hydroxylated m-ZrO2(-111) slab carrying 4.5 bridging OH per nm², (dimethylamino)trimethylsilane adsorbed, surface cell area 1.33 nm²; r2SCAN+rVV10 (remark: includes a rearrangement of the surface); supercell dipole moment change due to adsorption, positive when the positive end points to the vacuum: 0.26 e Å; zero-point energy correction to the adsorption energy: 0.08 eV; harmonic adsorption entropy at 250 °C and 1 bar: -209 J/(mol K)
adsorbed H atom on CO-precovered Rh(111), CO precoverage 4.0 × 10¹⁴ cm⁻², supercell area of 1.01 nm²; r2SCAN+rVV10//rev-vdW-DF2 (remark: the same calculation in rev-vdW-DF2 missed its lab check on clean surfaces; the slab's lower magnetic state isn't used); E_form (ref. H2(g)): -0.62 eV; weakening of adsorption relative to the clean surface (positive if weaker): 0.02 eV